Compound & Space group & Case & Theory & Remark & Result \\
\hline
NiHfAs₂ & No. 129 & (100) face, d_slab = 7.6 Å & r2SCAN+rVV10 & - & DOS near EF (about ±0.2 eV) 0.724 states/eV per atom \\
MnNiSn & No. 216 & - & PBEsol & - & Debye characteristic temperature from elastic data 311.7 K \\
CdZn₂S₂Se & No. 160 & point defect V_Zn× (next to 4 S), vs. pure elements, 24 atoms/cell & r2SCAN+D4 & - & defect formation enthalpy ΔHf 4.1 eV \\
Y₂GaSi₂ & No. 127 & point defect Zn_Ga, site fraction 1/6 & SevenNet-l3i5 (machine-learned potential) & - & ΔE_sub 0.1 eV \\
LaMo2Si2C & P4/mmm & - & LDA (VWN) & - & DOS near EF (about ±0.4 eV) 0.535 states/eV per atom \\
MnBiO₄ & No. 141 & (110) face, d_slab = 5.1 Å & r2SCAN+rVV10 & - & ionization energy 5.8 eV \\
CdZn₄S₂Te₃ & No. 8 & (010) face, d_slab = 8.3 Å & r²SCAN & - & ionization energy 5.8 eV \\
FeCo₂Ge₂ & No. 51 & - & r²SCAN & doubtful: it includes the strain energy of another functional's geometry & enthalpy of formation -0.1 eV per atom \\
Hf5NbRu6 & Immm & (001) surface, 20.3 Å film & r²SCAN & - & avg. NN distance rNN 2.722 Å; slab thickness between the outermost nuclei 18.36 Å; minimum distance between any two atoms 2.532 Å \\
Rb2TiBr4I2 & C2/m & (010) surface, 11.2 Å film & r²SCAN & - & surface energy σ 0.1 J/m^2 \\
ScTi7Ni4 & Imma & middle pair & PET-OMAD-S (machine-learned potential) & - & pair interaction energy (negative = attractive) 0.016 eV \\
Mg3RhAg2 & P4/mmm & - & PET-MAD-S 1.6 (machine-learned potential) & - & B0 78 GPa \\
BaCuBi & No. 187 & point defect Bi_Cu×, 24-atom simulation cell & mBEEF & - & DOS near EF (about ±0.4 eV) 0.227 states/eV per atom \\
ZrPtSe₂Te₂ & No. 156 & point defect I_Se (next to 3 Zr), site fraction 1/8 & r2SCAN+D3(BJ) & - & unit-cell edge length a 3.870 Å; unit cell dimension c 12.24 Å; average bond length at the dopant site (3 nearest neighbors) 2.990 Å; atomic volume change ΔΩ/Ω0 2.933 % \\
spinel zinc gallium oxide & No. 227 & - & HSE06 & - & calculated width of the largest electronic gap close to EF 4.408 eV; calculated energy gap between occupied and unoccupied states 4.408 eV \\
CaTcF₆ & No. 225 & - & r²SCAN & - & DOS near EF (about ±0.2 eV) 1.927 states/eV per atom \\